{"compound": "3C-CSi", "system": "Mn atom occupying a Si lattice site (MnSi), total spin moment of 2 μB in the +1 charge state and 3 μB in the 0 charge state", "method": "DFT-r2SCAN", "remark": "such values missed their lab check", "relaxation energy (charge +1, from the geometry of charge 0) [eV]": 0.34, "Huang Rhys factor (charge +1, from the geometry of charge 0)": 5.0, "effective phonon energy (charge +1, along the +1/0 configuration coordinate) [meV]": 61, "relaxation energy (charge 0, from the geometry of charge +1) [eV]": 0.36, "Huang Rhys factor (charge 0, from the geometry of charge +1)": 5.0, "effective phonon energy (charge 0, along the +1/0 configuration coordinate) [meV]": 63}
{"compound": "wurtzite GaN", "space_group": "P63mc", "system": "Sn on Ga's site next to interstitial H, net spin 0 μB at charge +2 and 1 μB at charge +1, in a metastable form at charge +2", "method": "HISS", "remark": "one charge is never the lowest (negative U); the pair isn't bound at some charges; from an extrapolated curve; such values missed their lab check", "relaxation energy (charge +1, from the geometry of charge +2) [eV]": 1.81}
{"compound": "diamond cubic Si", "space_group": "Fd-3m", "system": "Al–S complex (AlSi–SSi), total spin moment of 0 μB in the +1 charge state and 1 μB in the 0 charge state", "method": "DD-r2SCAN", "remark": "such values missed their lab check", "relaxation energy (charge +1, from the geometry of charge 0) [eV]": 0.29, "Huang Rhys factor (charge +1, from the geometry of charge 0)": 10, "effective phonon energy (charge +1, along the +1/0 configuration coordinate) [meV]": 28, "relaxation energy (charge 0, from the geometry of charge +1) [eV]": 0.08, "Huang Rhys factor (charge 0, from the geometry of charge +1)": 4.5, "effective phonon energy (charge 0, along the +1/0 configuration coordinate) [meV]": 18}
{"compound": "wurtzite AlN", "space_group": "P6₃mc", "system": "P atom occupying an Al lattice site (PAl), total spin moment of 1 μB in the -3 charge state and 0 μB in the -4 charge state", "method": "DFT-r2SCAN", "remark": "one charge is never the lowest (negative U); an unsure charge correction; one charge would lose its carrier to a band; such values missed their lab check", "relaxation energy (charge -3, from the geometry of charge -4) [eV]": 0.79, "Huang Rhys factor (charge -3, from the geometry of charge -4)": 14, "effective phonon energy (charge -3, along the -3/-4 configuration coordinate) [meV]": 49, "relaxation energy (charge -4, from the geometry of charge -3) [eV]": 0.83, "Huang Rhys factor (charge -4, from the geometry of charge -3)": 14, "effective phonon energy (charge -4, along the -3/-4 configuration coordinate) [meV]": 50}
{"compound": "m-O₂Zr", "system": "Tc atom occupying a Zr lattice site (TcZr), total spin moment of 1 μB in the +2 charge state and 2 μB in the +1 charge state", "method": "DFT-HSE06", "remark": "such values missed their lab check", "relaxation energy (charge +2, from the geometry of charge +1) [eV]": 0.94, "Huang Rhys factor (charge +2, from the geometry of charge +1)": 21, "effective phonon energy (charge +2, along the +2/+1 configuration coordinate) [meV]": 37, "relaxation energy (charge +1, from the geometry of charge +2) [eV]": 1.03, "Huang Rhys factor (charge +1, from the geometry of charge +2)": 24, "effective phonon energy (charge +1, along the +2/+1 configuration coordinate) [meV]": 36}
{"compound": "beta-Ga₂O₃", "system": "S–vacancy complex (SO–VGa), Ga site with 4 O neighbours at a mean 1.84 Å and O site with 3 Ga neighbours at a mean 1.91 Å, magnetic moment 0 μ_B at q = -1 and 1 μ_B at q = -2, metastable configuration at q = -1", "method": "DD-r2SCAN", "remark": "the same atoms are lower as another defect; a lower electronic state was found; one charge is never the lowest (negative U); from an extrapolated curve; such values missed their lab check", "relaxation energy (charge -2, from the geometry of charge -1) [eV]": 3.47}
{"compound": "monoclinic HfO2", "space_group": "P21/c", "system": "Al on Hf's site next to a vacancy of O, on the O site with 4 Hf neighbours at a mean 2.20 Å, net spin 0 μB at charge -1 and 1 μB at charge -2", "method": "HISS", "remark": "the pair isn't bound at some charges; such values missed their lab check", "relaxation energy (charge -1, from the geometry of charge -2) [eV]": 0.95, "Huang Rhys factor (charge -1, from the geometry of charge -2)": 26, "effective phonon energy (charge -1, along the -1/-2 configuration coordinate) [meV]": 30, "effective phonon energy (charge -2, along the -1/-2 configuration coordinate) [meV]": 29}
{"compound": "zinc-blende GaP", "space_group": "F-43m", "system": "Ta on Ga's site, net spin 0 μB at charge +2 and 1 μB at charge +1", "method": "DD-r2SCAN", "remark": "such values missed their lab check", "relaxation energy (charge +2, from the geometry of charge +1) [eV]": 0.13, "Huang Rhys factor (charge +2, from the geometry of charge +1)": 4.8, "effective phonon energy (charge +2, along the +2/+1 configuration coordinate) [meV]": 25, "relaxation energy (charge +1, from the geometry of charge +2) [eV]": 0.13, "Huang Rhys factor (charge +1, from the geometry of charge +2)": 4.7, "effective phonon energy (charge +1, along the +2/+1 configuration coordinate) [meV]": 26}
{"compound": "bixbyite In2O3", "space_group": "Ia-3", "system": "interstitial F, net spin 1 μB at charge 0 and 0 μB at charge -1", "method": "DFT-r2SCAN", "remark": "from an extrapolated curve; such values missed their lab check", "relaxation energy (charge 0, from the geometry of charge -1) [eV]": 0.80}
{"compound": "rutile O₂Ti", "system": "Co atom occupying a Ti lattice site (CoTi), net spin moment: 1 μB for charge 0, 2 μB for charge -1, metastable defect configuration for charge -1", "method": "DD-r2SCAN", "remark": "the same atoms are lower as another defect; a lower electronic state was found; depends on the cell's size; such values missed their lab check", "relaxation energy (charge 0, from the geometry of charge -1) [eV]": 0.97, "Huang Rhys factor (charge 0, from the geometry of charge -1)": 28, "effective phonon energy (charge 0, along the 0/-1 configuration coordinate) [meV]": 28, "relaxation energy (charge -1, from the geometry of charge 0) [eV]": 1.09, "Huang Rhys factor (charge -1, from the geometry of charge 0)": 30, "effective phonon energy (charge -1, along the 0/-1 configuration coordinate) [meV]": 31}
{"compound": "HfO₄Zr", "space_group": "Pc", "system": "vacancy–H complex (V_{O}–Hᵢ), O site, 2 Hf + 2 Zr neighbours at a mean 2.19 Å, net moment 0 μB at charge -1 and 1 μB at charge -2, metastable form at charge -2", "method": "HISS", "remark": "such values missed their lab check", "relaxation energy (charge -1, from the geometry of charge -2) [eV]": 0.90, "Huang Rhys factor (charge -1, from the geometry of charge -2)": 23, "effective phonon energy (charge -1, along the -1/-2 configuration coordinate) [meV]": 32, "effective phonon energy (charge -2, along the -1/-2 configuration coordinate) [meV]": 30}
{"compound": "diamond (C)", "system": "substitutional Au (AuC), total spin moment of 2 μB in the +1 charge state and 3 μB in the 0 charge state", "method": "HISS", "remark": "the spin is unsure; such values missed their lab check", "relaxation energy (charge +1, from the geometry of charge 0) [eV]": 0.19, "Huang Rhys factor (charge +1, from the geometry of charge 0)": 5.5, "effective phonon energy (charge +1, along the +1/0 configuration coordinate) [meV]": 35, "relaxation energy (charge 0, from the geometry of charge +1) [eV]": 0.18, "Huang Rhys factor (charge 0, from the geometry of charge +1)": 5.4, "effective phonon energy (charge 0, along the +1/0 configuration coordinate) [meV]": 33}
{"compound": "rutile GeO₂", "system": "Ru atom occupying a Ge lattice site (RuGe), total spin moment of 3 μB in the +1 charge state and 2 μB in the 0 charge state", "method": "HISS", "remark": "such values missed their lab check", "relaxation energy (charge +1, from the geometry of charge 0) [eV]": 0.78, "Huang Rhys factor (charge +1, from the geometry of charge 0)": 11, "effective phonon energy (charge +1, along the +1/0 configuration coordinate) [meV]": 61, "relaxation energy (charge 0, from the geometry of charge +1) [eV]": 0.79, "Huang Rhys factor (charge 0, from the geometry of charge +1)": 11, "effective phonon energy (charge 0, along the +1/0 configuration coordinate) [meV]": 62}
{"compound": "zinc blende AsGa", "space_group": "F-43m", "system": "Be–vacancy complex (BeGa–VGa), net spin moment: 3 μB for charge -1, 2 μB for charge -2, metastable defect configuration for charge -1", "method": "HISS", "remark": "the spin is unsure; the pair isn't bound at some charges; such values missed their lab check", "relaxation energy (charge -1, from the geometry of charge -2) [eV]": 0.20, "Huang Rhys factor (charge -1, from the geometry of charge -2)": 21, "effective phonon energy (charge -1, along the -1/-2 configuration coordinate) [meV]": 9, "relaxation energy (charge -2, from the geometry of charge -1) [eV]": 0.28, "Huang Rhys factor (charge -2, from the geometry of charge -1)": 20, "effective phonon energy (charge -2, along the -1/-2 configuration coordinate) [meV]": 13}
{"compound": "sapphire (Al₂O₃)", "system": "Ni interstitial (Niᵢ), total spin moment of 1 μB in the +1 charge state and 0 μB in the 0 charge state", "method": "DFT-r2SCAN", "remark": "such values missed their lab check", "relaxation energy (charge +1, from the geometry of charge 0) [eV]": 2.22, "relaxation energy (charge 0, from the geometry of charge +1) [eV]": 2.11}
{"compound": "BN", "space_group": "F-43m", "system": "Zn on B's site, net spin 1 μB at charge 0 and 0 μB at charge -1", "method": "DFT-r2SCAN", "remark": "such values missed their lab check", "relaxation energy (charge 0, from the geometry of charge -1) [eV]": 0.26, "Huang Rhys factor (charge 0, from the geometry of charge -1)": 2.2, "effective phonon energy (charge 0, along the 0/-1 configuration coordinate) [meV]": 86, "relaxation energy (charge -1, from the geometry of charge 0) [eV]": 0.29, "Huang Rhys factor (charge -1, from the geometry of charge 0)": 2.4, "effective phonon energy (charge -1, along the 0/-1 configuration coordinate) [meV]": 97}